Computed values

compound  symmetry  case  method  Seebeck coefficient α for a doping density of 1e+18/cm³ at 300 K [uV/K]  Seebeck coefficient α for a doping density of 1e+19/cm³ at 300 K [uV/K]  Seebeck coefficient α for a doping density of 1e+20/cm³ at 300 K [uV/K]
antiperovskite Mg₃BiN  -  p-type carriers  HSE06 + SOC  381  193  62
Al1 Ca1 H1 Si1  P3m1  p-type carriers  HSE06 + SOC  385  198  68